{"formula": "H in W (8 ppm vacancies, 500°C)", "xc": "PBE with harmonic solubility and trapping", "log10 of the apparent Sieverts constant in mol m⁻³ Pa^(−1/2)": -3.02}